Crystal, Symmetry, System, Functional, Remark, Result
the aqueous cleavage of the W-O bond of WO2(OH)-OWO2OH (a cluster model of WO3) by Cl⁻, -, "3 further explicit waters, etchant at 1 mol/L, an alternative to the lowest path found, a path on which the metal first binds the new group", ωB97M-V/SMD//B3LYP-D4, "this method missed its lab check; the metal has fewer neighbors than in many solids, so may react far more easily than its film; the metal may hold too few waters; ωB97M-V's barriers on metals are below measured ones; forms with a further bridge, which can be much lower, were left out", ΔG‡ at 25 °C (maximum rise in G from the reactants or any prior minimum) 51.2 kJ mol⁻¹
Rh, "Fm3̄m, No. 225", "random substitution of rhodium by copper, N_defects/N_sites = 5.8/100", DFT (PBEsol), -, "r.m.s. atomic displacement √⟨u²⟩ relative to the lattice sites 0.01 Å; largest eigenvalue of the strain tensor relative to the volume-matched perfect crystal, in any cell, accurate to within 2 points 0.1 %"
interstitial O near the orthorhombic HfO₂(100)/amorphous SiO₂ interface, -, "5.6 Å into the orthorhombic HfO2 from interface 2, bonded to 3 Hf + 1 O at charge 0, bonded to 3 Hf at charge -2", TASK, one site in one model; shallow levels aren't counted, preferred charge state with EF at the top of the valence band of orthorhombic HfO₂ 0.00 e; lowest-formation-energy charge state at the CBM of orthorhombic HfO₂ -2 e
OH-terminated α-cristobalite SiO₂(101) bearing 4.9 single Si–OH groups per square nanometer, -, "C atom (in CH2Zn; bonded to 2 H and Zn) of the adsorbed product of the step O-ZnMe* + H → O-Zn(CH2)* + H2 (earlier: ZnMe2 binds at O-H and loses Me as CH4), θ = 0.61 nm⁻²", r2SCAN ΔSCF on r2SCAN+rVV10 geometries, not checked against measurements; the product may have lower forms; about the mean of a spin-split line, initial-state part of the C 1s shift (relative to C bonded to 3 H and Zn in gaseous ZnMe2) 1.08 eV